First-principles data

| Crystal | Symmetry | Theory | Conduction-band effective mass [m_0] |
|---|---|---|---|
| K3SI | R3 | r2SCAN+D4 | 0.39 |